Computed values

Calculations on trigonal W₂S₃Se (P3m1) with optB86b-vdW (remark: doubtful: it includes the strain energy of another functional's geometry) yield an energy of formation of -0.86 eV/atom.

Calculations on In2TeO (R-3m) with LAK (remark: doubtful: it includes the strain energy of another functional's geometry) yield an energy of formation of -0.50 eV/atom.

With PBE+U, we obtain for hexagonal Gd₃Co₂B₆ (P6₃/m) an energy of formation of -0.23 eV/atom.

With LDA, we obtain for In2GaAs3 (Imm2) an energy of formation of -0.24 eV/atom.